Task: estimate the r2SCAN+rVV10 result for uranyl tellurite [Pbcm, orthorhombic].
Answer: in-plane effective electron mass m*_e,∥ 21 m0, electron density-of-states effective mass 34 m0, effective DOS N_c (T = 300 K) 5.1e+21 cm⁻³, splitting between the lowest and second-lowest conduction bands 0.00 eV, effective mass of a hole (m*_h) 2.3 m0 and hole effective mass parallel to the layers 2.2 m0

Q: What does r2SCAN+rVV10 give for C26H24Cd2N6O14 [P-1]?
A: The in-plane effective electron mass m*_e,∥ is 33 m0, the electron density-of-states effective mass is 11 m0, the effective DOS N_c (T = 300 K) is 8.8e+20 cm⁻³, the splitting between the lowest and second-lowest conduction bands is 0.10 eV, the effective mass of a hole (m*_h) is 26 m0 and the hole effective mass parallel to the layers is 38 m0.

Q: What does r2SCAN+rVV10 give for TlGeSbO4 [P2_1/m, monoclinic]?
A: The in-plane effective electron mass m*_e,∥ is 0.76 m0, the electron density-of-states effective mass is 2.4 m0, the effective DOS N_c (T = 300 K) is 9.1e+19 cm⁻³, the splitting between the lowest and second-lowest conduction bands is 0.25 eV, the effective mass of a hole (m*_h) is 1.7 m0 and the hole effective mass parallel to the layers is 1.5 m0.

Task: estimate the r2SCAN+rVV10 result for GaSb3Se6 [Cmc2_1, orthorhombic].
Answer: in-plane effective electron mass m*_e,∥ 0.72 m0, electron density-of-states effective mass 1.5 m0, effective DOS N_c (T = 300 K) 4.4e+19 cm⁻³, splitting between the lowest and second-lowest conduction bands 0.18 eV, effective mass of a hole (m*_h) 1.1 m0 and hole effective mass parallel to the layers 0.86 m0

Q: What does r2SCAN+U+rVV10 give for Fe(AsF3)2(AsF6)2 [P21/c]?
A: The in-plane effective electron mass m*_e,∥ is 4.7 m0, the electron density-of-states effective mass is 2.6 m0, the effective DOS N_c (T = 300 K) is 1.1e+20 cm⁻³, the spacing of the two lowest conduction bands in the spin channel of the CBM is 0.00 eV, the energy of the opposite-spin conduction band minimum above the CBM is 0.18 eV and the hole DOS effective mass is 22 m0.

Task: estimate the r2SCAN+rVV10 result for CaBiO5N [Imm2, orthorhombic].
Answer: in-plane effective electron mass m*_e,∥ 1.2 m0, electron density-of-states effective mass 1.8 m0, effective DOS N_c (T = 300 K) 6e+19 cm⁻³, splitting between the lowest and second-lowest conduction bands 1.46 eV, effective mass of a hole (m*_h) 4.9 m0 and hole effective mass parallel to the layers 3.5 m0

Task: estimate the r2SCAN+rVV10 result for NpI2Br [C2/m, monoclinic].
Answer: in-plane effective electron mass m*_e,∥ 7.4 m0, electron density-of-states effective mass 7.3 m0, effective DOS N_c (T = 300 K) 5e+20 cm⁻³, spacing of the two lowest conduction bands in the spin channel of the CBM 0.00 eV, energy of the opposite-spin conduction band minimum above the CBM 0.64 eV and effective mass of a hole (m*_h) 1.5 m0

Q: What does r2SCAN+rVV10 give for ScAgCl4 [C2/m, monoclinic]?
A: The in-plane effective electron mass m*_e,∥ is 1.3 m0, the electron density-of-states effective mass is 6.4 m0, the effective DOS N_c (T = 300 K) is 4.1e+20 cm⁻³, the splitting between the lowest and second-lowest conduction bands is 0.70 eV, the effective mass of a hole (m*_h) is 1.9 m0 and the hole effective mass parallel to the layers is 1.5 m0.

Task: estimate the r2SCAN+U+rVV10 result for V2MgI6 [C2/m, monoclinic].
Answer: in-plane effective electron mass m*_e,∥ 1.7 m0, electron density-of-states effective mass 4.3 m0, effective DOS N_c (T = 300 K) 2.2e+20 cm⁻³, spacing of the two lowest conduction bands in the spin channel of the CBM 0.02 eV, effective mass of a hole (m*_h) 4.8 m0 and hole effective mass parallel to the layers 4.5 m0

Q: What does r2SCAN+rVV10 give for Au2SiS3 [Cmc2_1, orthorhombic]?
A: The in-plane effective electron mass m*_e,∥ is 0.67 m0, the electron density-of-states effective mass is 0.85 m0, the effective DOS N_c (T = 300 K) is 2e+19 cm⁻³, the splitting between the lowest and second-lowest conduction bands is 0.91 eV, the effective mass of a hole (m*_h) is 0.65 m0 and the hole effective mass parallel to the layers is 0.65 m0.

Q: What does r2SCAN+rVV10 give for C6H6Cl2KNO3S [P2_1/c, monoclinic]?
A: The in-plane effective electron mass m*_e,∥ is 2.4 m0, the electron density-of-states effective mass is 3.1 m0, the effective DOS N_c (T = 300 K) is 1.4e+20 cm⁻³, the splitting between the lowest and second-lowest conduction bands is 0.07 eV, the effective mass of a hole (m*_h) is 45 m0 and the hole effective mass parallel to the layers is 41 m0.

Task: estimate the r2SCAN+rVV10 result for ZrNaBr4 [P2/m, monoclinic].
Answer: in-plane effective electron mass m*_e,∥ 2.1 m0, electron density-of-states effective mass 4.2 m0, effective DOS N_c (T = 300 K) 2.1e+20 cm⁻³, spacing of the two lowest conduction bands in the spin channel of the CBM 0.03 eV, effective mass of a hole (m*_h) 1.3 m0 and hole effective mass parallel to the layers 0.86 m0

Q: What does r2SCAN+rVV10 give for AlPS4 [P21/c]?
A: The in-plane effective electron mass m*_e,∥ is 0.69 m0, the electron density-of-states effective mass is 1.9 m0, the effective DOS N_c (T = 300 K) is 6.5e+19 cm⁻³, the splitting between the lowest and second-lowest conduction bands is 0.15 eV, the effective mass of a hole (m*_h) is 1.6 m0 and the hole effective mass parallel to the layers is 1.1 m0.

Q: What does r2SCAN+U+rVV10 give for ZrFeCl6 [C2/c, monoclinic]?
A: The in-plane effective electron mass m*_e,∥ is 7.3 m0, the electron density-of-states effective mass is 13 m0, the effective DOS N_c (T = 300 K) is 1.2e+21 cm⁻³, the spacing of the two lowest conduction bands in the spin channel of the CBM is 0.01 eV, the effective mass of a hole (m*_h) is 23 m0 and the hole effective mass parallel to the layers is 16 m0.

Q: What does r2SCAN+rVV10 give for Sb4O2S3 [P-1, triclinic]?
A: The in-plane effective electron mass m*_e,∥ is 0.67 m0, the electron density-of-states effective mass is 0.90 m0, the effective DOS N_c (T = 300 K) is 2.1e+19 cm⁻³, the splitting between the lowest and second-lowest conduction bands is 0.77 eV, the effective mass of a hole (m*_h) is 1.0 m0 and the hole effective mass parallel to the layers is 0.98 m0.

Q: What does r2SCAN+rVV10 give for germanium dibromide [Cmce, orthorhombic]?
A: The in-plane effective electron mass m*_e,∥ is 0.29 m0, the electron density-of-states effective mass is 0.50 m0, the effective DOS N_c (T = 300 K) is 8.9e+18 cm⁻³, the splitting between the lowest and second-lowest conduction bands is 0.06 eV, the effective mass of a hole (m*_h) is 1.1 m0 and the hole effective mass parallel to the layers is 1.1 m0.